Calculated properties

MgHg2Zn2S5 (I-4m2) by r2SCAN meta-GGA → minimum optical phonon frequency ω_min at the Γ point (imaginary modes negative) 14.19 cm^-1
trigonal Sc2MnCo2Sn (P-3m1, #164) by DFT (PBEsol) → minimum optical phonon frequency ω_min at the Γ point (imaginary modes negative) 123.5 cm^-1
trigonal AsSeCl (P3m1, #156) by PET-OMat-S+D3(BJ) (machine-learned potential) → minimum optical phonon frequency ω_min at the Γ point (imaginary modes negative) 108.1 cm^-1, lattice thermal conductivity at 300 K, averaged over x, y and z 3.352 W/m-K, lattice contribution to the thermal conductivity normal to the c axis at 300 K 4.665 W/m-K, κL along the c axis at 300 K 0.725 W/m-K, direction-averaged lattice contribution to the thermal conductivity at 300 K with every element isotopically pure 3.375 W/m-K
tetragonal ordered Ca0.8Ba0.2Te (I4/mmm, #139), on the lattice of Ca4PbTe5 by DFT (PBEsol) → minimum optical phonon frequency ω_min at the Γ point (imaginary modes negative) 29.66 cm^-1